r2SCAN+rVV10 predicts that the neutral point defect V$_{Se}$ in trigonal Zn$_5$Te$_4$Se in P3m1 (Se-rich) has a formation energy of 3.66 eV.
r²SCAN gives the neutral point defect V$_{Se}$ in rhombohedral HgInAsSe in R3m (Se-rich) a formation energy of 1.89 eV.
r²SCAN gives the neutral point defect V$_{O}$ in triclinic BiPd$_2$O$_4$ in P-1 (O-rich) a formation energy of 1.95 eV.
r²SCAN gives the neutral point defect V$_{O}$ in orthorhombic TiRu$_7$O$_{16}$ in Immm (O-rich) a formation energy of 3.55 eV.
r²SCAN predicts that the neutral point defect V$_{O}$ in monoclinic PbTi$_3$O$_7$ in P2$_1$/m (O-rich) has a formation energy of 4.60 eV.
r2SCAN+rVV10 gives the neutral point defect V$_{Ga}$ in orthorhombic SrGa$_2$Te$_4$ in Cccm (Ga-rich) a formation energy of 3.09 eV.
r²SCAN predicts that the neutral point defect V$_{Cu}$ in monoclinic CuPtTe$_4$ in P2/m (Cu-rich) has a formation energy of 0.68 eV.
r²SCAN gives the neutral point defect V$_{Sr}$ in orthorhombic Sr$_2$PdSn$_6$ in Cmce (Sr-rich) a formation energy of 3.30 eV.
r2SCAN+rVV10 gives a neutral O vacancy in NaReO4 in I41/a (O-rich) a formation energy of 4.42 eV.
r²SCAN predicts that a neutral N vacancy in Zr2TiN in Immm (N-rich) has a formation energy of 4.86 eV.
r²SCAN predicts that the neutral point defect V$_{O}$ in orthorhombic Y$_2$CrSbO$_7$ in Imma (O-rich) has a formation energy of 3.92 eV.
r²SCAN gives a neutral O vacancy in Cd4Sn4O11 in P1 (O-rich) a formation energy of 2.95 eV.
r²SCAN gives the neutral point defect V$_{O}$ in orthorhombic LaNiB$_3$O$_7$ in Cmme (O-rich) a formation energy of 6.22 eV.
r²SCAN gives the neutral point defect V$_{O}$ in cubic double perovskite Ba$_2$YIrO$_6$ (O-rich) a formation energy of 4.08 eV.
r²SCAN gives the neutral point defect V$_{S}$ in orthorhombic CuCdGaS$_3$ in C222$_1$ (S-rich) a formation energy of 2.62 eV.
r²SCAN predicts that a neutral Al vacancy in Ca4Al6O12Te in I-43m (Al-rich) has a formation energy of 12.91 eV.